HSE06-D3(BJ)//r2SCAN+rVV10 with a CCSD(T) cluster correction predicts that the reaction NH2* → NH* + H* (decomposition of an adsorbed fragment; the group's H moves to a surface C atom that is two bonds from its site) at two neighbouring top atoms (C-NH2 and bare C) on diamond(111) with H covering the rest of the surface (0.88 nm² supercell) (remark: not checked against measurements) has an energy change of the reaction of -0.02 eV.

HSE06-D3(BJ)//r2SCAN+rVV10 gives a neutral Bi atom on Si's site in H-covered Si(001)-2×1, strained by +1.5% in its plane (2.44 nm² cell) (remark: r2SCAN+rVV10 missed its lab check; its electronic state is in doubt) an E(layer 6) − E(layer 9) of -0.02 eV and a segregation energy from the ninth atomic layer to the top atomic layer, with that site's H released to the gas as ½ H₂, negative if favourable of -1.50 eV.

r2SCAN+rVV10//rev-vdW-DF2 gives the reaction ZrI* + H* → Zr* + HI* on Al-terminated D023-ZrAl3(110) (remark: this method puts whole depositions too far uphill) a surface reaction energy ΔE, each adsorbate in its own cell of 2.68 eV.

ωB97M-V/SMD//B3LYP-D4 gives the reaction Si(CH₃)₃(OSi(OH)₃) + HF = Si(OH)(CH₃)₃ + SiF(OH)₃ (aqueous, as written) (non-ionized species at 1 mol·L⁻¹ in pure water, solvent not modeled explicitly) (remark: checked against only a few measurements; the continuum hydrates HF too weakly) a Gibbs free energy of reaction at 25 °C of -28.4 kJ/mol and a ΔE_elec of reaction of -16.1 kJ/mol.

r²SCAN gives a He interstitial defect (Heᵢ) in trimolybdenum silicide (Pm-3n) (additional low-energy He_i geometry, neighbors Mo ×3 and Si ×1, nearest perfect-crystal Si site 1.66 Å away) a d_min(He-Mo) of 1.89 angstrom and a d_min(He-Si) of 2.04 angstrom.

r²SCAN predicts that a Zn atom (bonded to 4 O; 2.79 Å from the defect) at interstitial H (charge -1; as a hydroxyl; nearest metals Ga at 2.4 Å, Ga at 2.4 Å, Ga at 2.7 Å, Zn at 2.8 Å and Ga at 3.1 Å) in amorphous Ga-Zn oxide (Ga:Zn = 2:1) (remark: not checked against measurements; a learned potential made the glass; metals trap two of the electrons; includes a lasting rearrangement of the glass; without the cell's charged background, about 0.2 eV higher per unit of positive charge; with the core hole its sign may differ) has an initial-state Zn 1s binding energy relative to the average for zinc in the defect-free film of 0.07 eV and an initial-state Zn 1s core-level shift (CLS) from the same atom's binding energy in the pristine structure of 0.46 eV.

rev-vdW-DF2 gives an ordered monolayer of the phosphonic acid C6H2F5O3P (R-PO(OH)2 → RPO3H* + H*, R = pentafluorophenyl, H* on a surface anion) on pristine AlN(10-10) (coverage 3.24 molecules nm⁻², 2 per surface cell) (remark: protons moved, so the layer isn't quite the equation's product) an average number of bonds to the surface of 2 per molecule and a mean molecule–substrate oxygen–aluminum bond distance of 1.75 angstrom.

ωB97M-V/C-PCM//B3LYP-D4 gives the aqueous cleavage of the Hf-O bond of Hf(OH)3-OTi(OH)3 (a cluster model of doped or mixed HfO2) by H2O2 (keeping its O-O bond) (3 further explicit waters, etchant at 1 mol/L, a path on which the metal first binds the new group) (remark: this method missed its lab check; includes the metal's uptake of water; the metal may hold too few waters; forms with a further bridge, which can be much lower, were left out) a first transition-state free energy referenced to the reactants at infinite separation (hafnium–oxygen bond formation, 25 °C) of -45.1 kJ/mol, a TS2 free energy referenced to the free reactants (H-transfer step, T = 25 °C) of -72.1 kJ/mol, a relative free energy of the bond-intact second intermediate bearing a new non-aqua ligand on the metal (25 °C, sum of isolated reactants set to zero) of -91.5 kJ/mol and a Gibbs free energy of TS3 (2 H transfers) relative to the separated reactants at 25 °C of -41.1 kJ/mol.

r²SCAN gives an Y substitutional on Si (YSi) in 4H-carborundum (P6₃mc) (Si(k) site, total magnetization 0 μ_B (q = +1) and 1 μ_B (q = 0)) (remark: the spin is unsure; may be a broken-symmetry spin state; one charge would lose its carrier to a band; such values missed their lab check) an emission FWHM at 0 K for electron capture in charge state +1 of 0.28 eV.

r²SCAN gives H interstitial near the amorphous La₂O₃/amorphous SiO₂ interface (1.6 Å inside amorphous La₂O₃ from interface 1, 1×La + 1×O bonding in charge state +1, 3×La in charge state -1, Fermi level at VBM(a-La₂O₃), μ referenced to gas-phase H₂) (remark: one site in one model; the H stays a proton, with its electrons on the stack's own atoms; not checked against measurements) an E^f (q = 0) of 1.83 eV.

RPBE gives bcc W Σ3 (111)[1-10] symmetric tilt grain boundary containing Ta solute (areal solute density 1/0.70 nm⁻²) (remark: only its sign in r2SCAN was checked against measurements) a Rice-Wang ΔW_sep per solute, most favorable free-surface site on either side of the fracture (< 0 embrittling) of 0.08 eV.

RPBE ΔSCF on r2SCAN+rVV10 geometries gives a Hf atom (in C9H24HfN3; bonded to 3 N, and to 2 O of the surface) of reacted Hf(NEtMe)4 (split into C9H24HfN3 (on Mo and O) and C3H8N (on Mo)) on Mo(110), with half a layer of O in threefold hollows (2×1) (coverage 0.55 per nm²) (remark: not checked against measurements; other products may be lower; less sure for a transition metal in a compound) a core-level Hf 4f7/2 binding-energy shift (relative to Hf bonded to 4 N in gaseous Hf(NEtMe)4, after adding the adsorbate-free surface's work function) of 0.43 eV.

r2SCAN+rVV10 predicts that the band of the O-H stretch of hydrogen-bonded OH bonded to Si (one mode per cell) at the reacting site before the step O-MoCl4* + N2H4 → O-MoCl3(NHNH2)* + HCl (earlier: MoCl5 binds at O-H and loses Cl as HCl) on α-cristobalite SiO₂(101) surface with 4.9 single silanol groups per nm² (cell area 1.6 nm²) (remark: not checked against measurements) has an IR intensity per cell with the field normal to the surface of 70 km/mol.

harmonic transition-state theory on rev-vdW-DF2 gives the COOH* → CO₂* + H* step on a η2-CuAl(001) slab with Al/Cu termination, Miller indices referred to axes b < c < a (remark: this method missed its lab check on barriers) a log10 of the forward rate constant in s⁻¹ at 200 °C of 4.0, a log10 of the forward rate constant in s⁻¹ at 300 °C of 5.5, a log10 of the forward rate constant in s⁻¹ at 400 °C of 6.5 and a log10 of the reverse rate constant in s⁻¹ at 300 °C, per site at unit coverages of 0.1.

RPBE predicts that niobium trialuminide (I4/mmm) (D0₂₂, [100] uniaxial-stress tension (transverse and shear stresses zero)) has a true tensile stress σ at ε = 13.8% of 20.4 GPa.

r²SCAN predicts that Mo diffusion via vacancies in dinickel silicide (Pnma) (Ni-site species + V_Ni pair, cell setting with b < a < c) has a Q_Bader(Mo), lowest-energy state of 0.48 e, a Mo magnetic moment in the lowest-energy configuration of 0 μB, a relaxation volume Ω_rel of the lowest-energy state of 2.1 Å³, a shortest Mo–Si interatomic distance in the most stable configuration of 2.45 angstrom and a shortest Mo–Ni interatomic distance in the most stable configuration of 2.62 angstrom.